Computed values

Formula, Symmetry, Case, Method, Remark, Formation energy [eV atom⁻¹]
AlVS4, P-6m2, -, PET-OMat-S (machine-learned potential), doubtful: it includes the strain energy of another functional's geometry, -0.59
Al2NP, P3m1, -, r2SCAN, -, -0.84
SnSeTe, P3m1, -, r²SCAN+rVV10, doubtful: it includes the strain energy of another functional's geometry, -0.22
Cu4GaNbO8, I-4m2, -, LDA, doubtful: it includes the strain energy of another functional's geometry, -1.40
PbHgSSe, Pmm2, -, PET-OMAD-S (machine-learned potential), -, -0.26
RbHg2AsSe, I-4m2, -, PET-OMAD-S+D3(BJ) (machine-learned potential), -, -0.23
NbFe6Si6, P6/mmm, -, PBEsol, -, -0.55
W3Cr3Ga2, Pmm2, -, r2SCAN, doubtful: it includes the strain energy of another functional's geometry, 0.17
Nb2WCN2, P3m1, -, PBE, -, -0.83
Mn3Fe2SiC, Cmcm, -, PBE, -, -0.17
TaNbN2, Pmm2, Pmm2 order with 17% unlike pairs, r2SCAN, doubtful: it includes the strain energy of another functional's geometry, -1.37
Y5AlP6, P-6m2, -, AM05, doubtful: it includes the strain energy of another functional's geometry, -1.10
ordered Na1.5Li1.5Bi, P3m1, -, revPBE, doubtful: it includes the strain energy of another functional's geometry, -0.40
ordered WSe1.25Te0.75, P3m1, -, SevenNet-0+D3(BJ) (machine-learned potential), -, -0.44
ordered PbZr0.5Ti0.5O3, I4mm, -, r²SCAN+rVV10, doubtful: it relaxed to a cell whose proportions differ from the given one's by over 8%, -2.68
ordered Ta1.5Nb1.5C2, P3m1, -, r2SCAN, -, -0.47